Simulation summary

Sn3PbSeS3 (P4/mmm, No. 123) by DFT (r2SCAN) (remark: doubtful: the cell and its end members may not have kept one structure) -> ΔH_mix relative to Sn3PbSe4 (Pm-3m) and Sn3PbS4 (Pm-3m) 12.11 meV atom⁻¹